DFT results

cubic Y$_{2}$O$_{3}$ (Ia$\bar{3}$, No. 206), Fe incorporated on the Y sublattice, at the Y site with 6 O neighbors (average distance 2.28 Å), spin moment 5 μB in the 0 charge state and 4 μB in the -1 charge state
functional: DD-r2SCAN
remark: the host also self-traps holes; such values missed their lab check
photon energy of vertical emission on hole capture at charge -1, if radiative: 2.80 eV
vertical valence-band-to-defect transition energy, initial charge 0: 5.44 eV

4H-SiC (P63mc), Mg on Si's site next to Ti on Si's site, on the hexagonal site of Si and the quasi-cubic site of Si, net spin 3 μB at charge +1 and 2 μB at charge 0
functional: hybrid DFT (HSE06)
remark: the spin is unsure; the pair isn't bound at some charges; such energies were too low in their lab check
vertical transition energy for radiative electron capture, initial charge state +1: 2.69 eV
vertical valence-band-to-defect transition energy, initial charge +1: 0.46 eV

diamond cubic Si (Fd$\bar{3}$m, No. 227), substitutional Te atom complexed with a substitutional Bi atom, spin state with total moment 0 μB for defect charge +3 and 1 μB for defect charge +2
functional: HISS
remark: one charge is never the lowest (negative U); the pair isn't bound at some charges; such values missed their lab check
vertical transition energy for radiative electron capture, initial charge state +3: 0.95 eV
vertical optical transition energy for electron ionization at q = +2: 1.34 eV
photon energy of vertical emission on hole capture at charge +2, if radiative: 0.08 eV
vertical valence-band-to-defect transition energy, initial charge +3: 0.47 eV

beta-Ga$_{2}$O$_{3}$, O monovacancy complexed with Ca incorporated on the Ga sublattice, mean bond lengths 2.00 Å to the 6 O neighbours of the Ga site and 1.87 Å to the 3 Ga neighbours of the O site, net magnetization 1 μB at charge 0 and 0 μB at charge -1, metastable configuration of charge 0
functional: DFT (r2SCAN)
remark: one charge is never the lowest (negative U); the host also self-traps holes; such energies were too low in their lab check
photon energy of vertical emission on hole capture at charge -1, if radiative: 0.26 eV
vertical valence-band-to-defect transition energy, initial charge 0: 2.74 eV

zinc-blende GaAs, Ag incorporated on the Ga sublattice, spin state with total moment 2 μB for defect charge 0 and 1 μB for defect charge -1
functional: hybrid DFT (HSE06)
remark: such energies were too low in their lab check
vertical transition energy for radiative electron capture, initial charge state 0: 0.94 eV
vertical optical transition energy for electron ionization at q = -1: 1.13 eV
photon energy of vertical emission on hole capture at charge -1, if radiative: 0.22 eV
vertical valence-band-to-defect transition energy, initial charge 0: 0.41 eV

ordered Hf$_{0.5}$Zr$_{0.5}$O$_{2}$ (Pc, No. 7), H at an interstitial site complexed with Sc incorporated on the Hf sublattice, M$_{tot}$ = 1 μ_B at q = +1, M$_{tot}$ = 0 μ_B at q = 0, metastable state at q = +1
functional: DD-r2SCAN
remark: such values missed their lab check
vertical transition energy for radiative electron capture, initial charge state +1: 4.08 eV

β-Si$_{3}$N$_{4}$, N monovacancy complexed with Hf incorporated on the Si sublattice, at the N site with 3 Si neighbors (average distance 1.73 Å), spin moment 0 μB in the +1 charge state and 1 μB in the 0 charge state
functional: hybrid DFT (HSE06)
remark: such energies were too low in their lab check
vertical transition energy for radiative electron capture, initial charge state +1: 2.74 eV
vertical optical transition energy for electron ionization at q = 0: 4.45 eV
photon energy of vertical emission on hole capture at charge 0, if radiative: 1.31 eV
vertical valence-band-to-defect transition energy, initial charge +1: 3.02 eV

monoclinic HfO$_{2}$ (P2$_{1}$/c, No. 14), Ta incorporated on the Hf sublattice complexed with Sn incorporated on the Hf sublattice, spin state with total moment 1 μB for defect charge 0 and 0 μB for defect charge -1
functional: HISS
remark: one charge is never the lowest (negative U); the host also self-traps holes; such values missed their lab check
photon energy of vertical emission on hole capture at charge -1, if radiative: 3.49 eV
vertical valence-band-to-defect transition energy, initial charge 0: 5.89 eV